Computed values

Formula & Symmetry & System & Functional & Calculated E$_{gap}$ [eV] \\
\hline
ZnPd$_5$Al$_4$ & P4/mmm & using the MgPd$_5$Al$_4$ cell parameters & r2SCAN+rVV10 & 0.00 \\